First-principles data

1. polar orthorhombic Hf0.25Zr0.75O2 (space group 29) with a cation-site Ti fraction of 6.25%, zero stress, single Zr23Hf7Ti2O64 SQS, homogeneous polarization switching via Pbcm, O ions crossing the cation planes: r²SCAN+rVV10 (remark: not checked against measurements) energy barrier for polarization reversal 125.9 meV per formula unit, E_reversed − E_initial (dopants fixed in place) 0.3 meV per formula unit, Ps = ΔP/2 along the c axis 68.4 μC/cm²